At the r2SCAN meta-GGA level, Va(O)[0] in Lu5Si3O (Fmmm) (36 atoms per supercell) shows a mean outward shift of the defect site's first shell of neighbours of -0.020 Å and a largest shift of a host atom of 0.042 Å.

At the DFT (PBEsol) level, the (11-20) surface plane of Bi2SbTe (R-3m) (film thickness 6.9 Å) shows a mean distance to the nearest neighbour of 3.099 Å, a distance between the film's outermost nuclei of 4.468 Å and a shortest distance between two atoms of 3.080 Å.

At the HSE06 hybrid DFT level, CoNiCu2 (P3m1) shows a density of states within about 0.4 eV of the Fermi level of 0.290 states/eV per atom, a spin polarisation near the Fermi level of -19.74 % and a largest spin moment on one atom of 1.868 μB.

At the HSE06 hybrid DFT level, the (100) surface of KNaMoO2F4 (P4/nmm) (9.0 Å film) shows a calculated smallest direct gap of 3.273 eV.

At the BEEF-vdW level, Ga(Zn) in Sc2RuZn4 (P4/nmm) (1-in-16 replacement) (remark: doubtful: it includes the strain energy of another functional's geometry) shows a substitution energy of -0.35 eV.

According to r2SCAN+rVV10, the (001) surface of Au3O4 (P21/c) (8.1 Å film) has a calculated band gap of 0.00 eV.

According to PET-MAD-S 1.6 (machine-learned potential), Y(In) in orthorhombic LaInO3 (Pnma) (1-in-8 replacement) has a substitution energy of -4.81 eV.

At the HSE06+D3(BJ) level, C(N)[0] in C3N (Cmmm) (32 atoms per supercell) (remark: doubtful) shows a net spin moment of the cell of 0.000 μB.